r²SCAN+U and HSE06 gives trigonal SrMnTeO6 (space group No. 149) an electronic permittivity of 3.84, an ionic permittivity of 6.22, a refractive index of 1.96, a birefringence of 0.342, a reflectance below the gap of 0.105 and an electronic polarisability of 14.1 Å³ per formula unit.